Simulation summary

adsorbate-free Mo(110), C atom (bonded to 2 H and 2 C; one of 2 alike) of intact adsorbed BuSH, coverage 0.89 × 10¹⁴ cm⁻² by PBEsol ΔSCF on r²SCAN+rVV10 geometries (remark: not checked against measurements; at best metastable, as a reacted form is lower; the hole is probably overscreened in this small cell; a charge-transfer final state, so the main line may lie higher) -> core-level C 1s binding-energy shift (relative to C bonded to 2 H and 2 C in gaseous BuSH, 1.52 and 1.53 Å from its heavy neighbours, after adding the adsorbate-free surface's work function) -0.89 eV
an adlayer of cymene on Ru(10-15), 1.69 nm² cell, cymene: p-cymene by RPBE//rev-vdW-DF2 (remark: not checked against measurements) -> average E_ads at 0.6 adsorbates/nm², negative for exothermic adsorption -0.71 eV, average E_ads at 1.2 adsorbates/nm², negative for exothermic adsorption -0.44 eV, average E_ads at 1.8 adsorbates/nm², negative for exothermic adsorption 0.03 eV, average E_ads at 2.4 adsorbates/nm², negative for exothermic adsorption 0.77 eV
α-quartz SiO2(0001) with a geminal silanol density of 9.7 nm⁻², N atom (in C12H33HfN4; bonded to H, 2 C and Hf; donating an H bond to O) of reacted Hf(NEtMe)4 (turned into C12H33HfN4 (with H from the slab, on O)), coverage 0.70 × 10¹⁴ cm⁻² by HSE06 ΔSCF on r²SCAN+rVV10 geometries (remark: its lab check passed, but had no case like this; other products may be lower) -> N 1s core-level binding energy (CLBE, from the surface's pre-adsorption vacuum level, aligned to one measured peak) 405.49 eV
low-density a-InGaZnO4 (ρ = 4.75 g/cm³), O atom (of a hydroxyl; neighbours Ga at 1.87 Å (which has 4 O), Ga at 1.90 Å (4 O); H at 1.000 Å; 1.0 Å from the defect) at interstitial H (charge +1; as a hydroxyl; nearest metals Ga at 2.5 Å, Ga at 2.5 Å, Zn at 2.6 Å, In at 2.9 Å and In at 3.2 Å) by r²SCAN (remark: such values missed their lab check; a learned potential made the glass; the structure isn't a minimum in HSE06) -> ¹⁷O quadrupole coupling constant (C_Q) 7.35 MHz, asymmetry ηQ of the quadrupole coupling tensor 0.45
B at the Σ3 (111)[1-10] STGB in bcc W, solute coverage 1.44 atoms/nm² by RPBE (remark: the same calculation in r2SCAN missed its lab check) -> impurity segregation energy at its preferred segregation site, relative to its preferred site in bulk tungsten (negative if bound) -3.23 eV
atomic Si adsorbed on Co/Si-terminated CoSi(100) precovered with 16.2 Si per nm², periodic surface cell of 1.17 square nanometres by optB88-vdW//rev-vdW-DF2 (remark: the same calculation in rev-vdW-DF2 missed its lab check on clean surfaces; the surface itself rearranges; the layer rearranges into a lower form than its reference; the layer is metastable) -> E_f (vs. SiH4(g), H2(g)) -0.61 eV, adsorption energy relative to that on the clean surface (positive = destabilized) -0.46 eV
TS2 for Si–O bond cleavage in Si(OH)2F-OSiH3 (SiO2 cluster model) by aqueous HF2⁻, 3 further explicit waters, etchant at 1 mol/L, associative path; at this point: Si-O breaks and H transfer by ωB97M-V/SMD//B3LYP-D4 -> Wiberg bond order between the central Si and the leaving O 0.26, IAO atomic charge at the Si centre 1.98 e, leaving O atom charge (IAO) -0.88 e
a-ZrO2, one He atom, closest guest–host pair He···O at 1.90 Å, in one cell's bottleneck, bounded by a ring of 4 Zr plus 4 O and centred 1.62 Å from the nearest atom of the glass without the guest by transition-state theory on r²SCAN+rVV10 (remark: not checked against measurements; a learned potential made the glass; uncertain by an order of magnitude or more; a real film may be far more permeable) -> cell-specific log10 permeability (mol/(m s Pa), dilute gas, T = 25 °C) -40.5, cell-specific log10 permeability (mol/(m s Pa), dilute gas, T = 200 °C) -30.5, cell-specific log10 permeability (mol/(m s Pa), dilute gas, T = 400 °C) -25.4
CH3N(C)CH3 on the (0001) surface of cobalt by rev-vdW-DF2 -> net atoms-in-molecules (AIM) charge of the adsorbate -0.26 e, adsorption-induced work function shift Δφ for a surface area of 0.85 nm² per adsorbate -1.21 eV, highest harmonic wavenumber of the adsorbate 3024 cm^-1
Rh [Fm-3m], interstitial He at the intrinsic stacking fault on (111) by r²SCAN -> Bader charge on He at the most stable fault site -0.09 e, nearest-neighbor distance of He at the most stable fault site 1.795 Å, net atomic charge of He from Bader analysis, far from the fault -0.09 e, nearest-neighbor distance of He far from the fault 1.79 Å, relaxation volume far from the fault 7.6 Å^3
aqueous cleavage of the Si-H bond of Si-H at a corner of a ten-atom cage cut from silicon and capped with H, as on a (111) face (a cluster model of silicon) by HF, adduct-free direct pathway, 1 M etchant, 3 added explicit waters by ωB97M-V/SMD//B3LYP-D4 (remark: this method missed its lab check) -> ΔE_elec of the reactant complex vs. separated reactants -22.2 kJ mol⁻¹, electronic energy of the transition state relative to the separated reactants (Si-F forms, Si-H breaks and 3 H transfers) 92.3 kJ/mol, ΔE_elec of the product complex vs. separated reactants -47.6 kJ mol⁻¹
Mn segregant at the O-terminated Rh(111)/SiO2(0001) coincidence interface (SiO2 as α-quartz), solute occupying the most compressed Rh site, one per 0.81 nm², surface cells matched 13:4, rotated by 13.9°, SiO2 strained -1.5% and -1.5% by r²SCAN (remark: not checked against measurements; an idealized interface, with no sites tried inside the SiO2) -> segregation energy ΔE_seg from a bulk Rh substitutional site (negative if bound) -1.06 eV
substitutional Ag (Si site, 1.4 Å deep) in Si-terminated RhSi(011) (MnP prototype), c > a > b cell setting, Ag does not stay on the site when relaxed by r²SCAN+rVV10 on rescaled rev-vdW-DF2 geometries (remark: the same calculation in rev-vdW-DF2 missed its lab check on pure metals) -> substitution energy of Ag for Si relative to bulk Ag and bulk Si 2.92 eV, segregation energy E_seg with respect to the same type of site at a depth of 4.2 Å (negative if this site is favoured) -0.75 eV
the gas-phase ion-pair formation e⁻ + GaMe(NHtBu) → GaMe⁺ + NHtBu⁻ + e⁻ by PBE0-D3(BJ)//ωB97X-D3(BJ) (remark: not checked against measurements) -> thermochemical onset at 0 K 8.97 eV
reaction Ni(iPr-dad)* → Ni(CH3CH(CH3)NCHCHNC(CH3)CH3)* + H* on Ni(111), iPr-dad: 1,4-diisopropyl-1,4-diazabutadiene by r²SCAN+rVV10//rev-vdW-DF2 (remark: the same calculation in rev-vdW-DF2 missed its lab check) -> activation energy (Ea) relative to the adsorbed reactant state 0.53 eV
charge-compensated Gd/Ce co-doped polar orthorhombic HfO2 (Pca2_1) with Gd on 6.25% and Ce on 3.12% of cation sites and vacancies on 1.56% of O sites, mechanically free, single SQS configuration Hf29Gd2CeO63, uniform polarization flip, spacer layers turn polar and polar layers turn into spacers by LDA (remark: not checked against measurements) -> energy of the switched state referenced to the as-built state, dopants staying on the same sites 24.6 meV per formula unit, ferroelectric polarization Ps along c, half of the total reversal 2P_s 48.7 μC/cm2
Hf(OtBu)4 adsorbed on hydroxylated α-Al2O3(0001), with 15.3 bridging OH per nm², 0.73 intact molecules per nm² by HSE06-D3//r²SCAN+rVV10 (remark: not checked against measurements) -> E_slab+ads − E_slab − E_ads,free -1.26 eV
metal-insulator-metal stack (monoclinic HfO2(010), W(110) electrodes, O excess of 5.6 atoms/nm²), W atom (bonded to 1 O at 2.05 Å and 10 W at 2.64 to 3.14 Å; in the electrode's outer plane) in a stack by r²SCAN ΔSCF (remark: atoms' shifts narrowly missed their lab check; one small model of the interface) -> W 4f7/2 binding energy relative to the Fermi level, calibrated to one measured line 30.95 eV, W 4f CLS vs. mean BE inside the electrode -0.15 eV
diamond cubic Si [Fd-3m], Mg_Si center, charge -1, spin 1/2, about C3v symmetry, nucleus: Si with 4 Si at 2.34 to 2.36 Å, 6.17 Å from the atom with the most spin, mean of 3 alike by PBEsol on HSE06 geometries (remark: the isotropic part lacks core polarization) -> isotropic ²⁹Si hyperfine parameter A_iso -4.02 MHz, anisotropic ²⁹Si hyperfine constant b (A∥ = a + 2b) -2.71 MHz
gaseous Se(SH), name: (sulfanyl)selenium by binary-encounter-Bethe (BEB) theory on Hartree-Fock orbitals with an ωB97M-V threshold (remark: not checked against measurements) -> ⟨σ_ion v⟩ for Maxwellian electrons at kT_e = 2 eV 3.9e-16 m³/s, ⟨σ_ion v⟩ for Maxwellian electrons at kT_e = 3 eV 2.8e-15 m³/s, ⟨σ_ion v⟩ for Maxwellian electrons at kT_e = 5 eV 1.6e-14 m³/s, ⟨σ_ion v⟩ for Maxwellian electrons at kT_e = 10 eV 6.9e-14 m³/s
near-interface N dangling bond back-bonded to two Si and one Ga for Si3N4 on polar GaN faces, 1.1 Å into the amorphous Si3N4 from interface 1, the Ga face, (0001), of GaN against Si3N4, total charge 0, reaction: N-H → bare N + H on a nearby anion by HSE06 + transition-state theory with a kT/h prefactor (remark: one path at one site in one model; not checked against measurements) -> decadic logarithm of the forward rate constant in 1/s, corrected for zero-point energy, at 125 °C -14.9, decadic logarithm of the forward rate constant in 1/s, corrected for zero-point energy, at 400 °C -3.3, log10 k_−1 (k_−1 in s⁻¹, reverse step, ZPE-corrected) at 125 °C -12.3, log10 k_−1 (k_−1 in s⁻¹, reverse step, ZPE-corrected) at 400 °C -1.8
the reaction MoBr* → Mo* + Br* on Mo/N-terminated β-Mo2N(001) by optB88-vdW//rev-vdW-DF2 (remark: this method puts whole depositions too far uphill) -> ΔrE for separately adsorbed species 0.20 eV
free-standing (011) slab of monoclinic (P21/c) Hf0.5Zr0.5O2 with 8 cation layers, 1×2 slab model, Hf and Zr on alternating atomic planes, nothing adsorbed by r²SCAN on r²SCAN+rVV10 geometries (remark: not checked against measurements) -> γ_surf (mean of both faces) 1.7 J m⁻², total energy relative to the bulk m-phase (P21/c) 488.6 meV per cation, absolute vacuum-level difference between the two surfaces 0.00 eV
wurtzite-type AlN with boron substituted on 8.33% of the cation sites, (0001)-oriented film at 0% epitaxial strain, biaxial, one Al44B4N48 special quasirandom structure, uniform switching through the hexagonal layered (h-BN-type) phase by LDA (remark: the same calculation in r2SCAN+rVV10 missed its lab check; real films switch at far lower fields) -> intrinsic Ec from the steepest slope of the path (forward) 35.3 MV/cm, Ec (intrinsic, max. path slope, backward) 35.6 MV/cm
the reaction CNH2* → CNH* + H* on Al-terminated Al3Ti(110) by RPBE//rev-vdW-DF2 (remark: not checked against measurements) -> ΔrE for separately adsorbed species 0.19 eV
gas-phase reaction Si(OCH3)3(CH2CH2CH3) + Si(OH)(NH2)3 → Si(NH2)3(OSi(OCH3)2(CH2CH2CH3)) + CH3OH, second reactant: a molecular model of a silanol on nitride; surface modeled: silicon nitride by r²SCAN-D4//ωB97X-D3(BJ) (remark: not checked against measurements) -> ΔH‡ (298 K, singlet path, vs. separated reactants) 62.0 kJ mol⁻¹
clean copper (111) surface, inhibitor layer of FC6H4NH2 (bound by FC6H4NH2 → C6H5NF* + ½ H2), surface cell area 1.48 nm², 0.7 molecules nm⁻² by r²SCAN+rVV10 -> fractional coverage based on van der Waals radii 0.26, maximum pinhole diameter 8.1 Å, mean top-atom height of the adsorbed molecules above the surface 3.8 Å
a-HfO2, reaction Hf-O + NH3 → Hf-NH2 + H-O of one molecule with one Hf-O bond, one typical site with d(Hf–O) = 2.2 Å, CN(attacked Hf) = 6 O, CN(leaving O) = 4 Hf, ∠Hf–O–Hf = 99°, 102° and 105° to this bond by PBE0-D3(BJ) on r²SCAN+rVV10 geometries (remark: barely checked against measurements; a learned potential made the glass; other bonds change too; probably about 0.2 eV too low, to judge by coupled cluster on molecules; the search is unsure in glasses with a metal; includes the molecule's move from another atom, where it may react more easily; the attacked bond doesn't fully break) -> ΔE‡ relative to the molecule's lowest minimum beside the bond 3.24 eV
(3-dimethylaminopropyl)dimethylindium adsorbed on bare bixbyite In2O3(111), 0.56 intact molecules per nm² by r²SCAN+rVV10 (remark: partly dissociated, with a bond stretched by over 18%; electrons probably enter the slab's conduction band, so it's sensitive to the cell and method; a lower structure may have been missed) -> non-local dispersion part of the adsorption energy -0.70 eV
cubic In2O3 (space group Ia-3) in which Zr replaces 3.12% of the In atoms (9.5×10²⁰ cm⁻³), periodically repeated neutral dopants, site with 6 O neighbors and point symmetry 2, r2SCAN lattice constants of the pristine host, no SOC by TASK on r²SCAN geometries (remark: not checked against measurements; another form is close in energy, and other methods may prefer it) -> impurity potential seen by electrons 1.21 eV from EC at a crystal momentum transfer of 0.62 Å⁻¹ (rms matrix element × V_cell) 46 eV Å³
neutral Xe atom interacting with a neutral Hf atom in vacuum, interaction energy as a fraction of the bare internuclear repulsion, lowest state identified by scalar-relativistic r²SCAN (remark: not checked against measurements; lacks spin-orbit coupling, which matters here) -> screening function of the repulsive pair potential at 3.25 Å 6.73e-06, screening function of the repulsive pair potential at 3.5 Å 3.82e-06
amorphous hydrogenated silicon carbonitride (a-SiCN:H) containing 21 at.% hydrogen (Si46N32C26H28 model), one CO2 molecule, deepest energy well in a single cell, centered 2.38 Å from the closest atom of the undisturbed matrix, with a closest contact of 2.24 Å between O and H by r²SCAN on r²SCAN+rVV10 geometries (remark: not checked against measurements; the glass is a bond-switching model; for the intact gas, which may also react with the glass) -> solution energy (relative to the free gas, negative if bound) -0.09 eV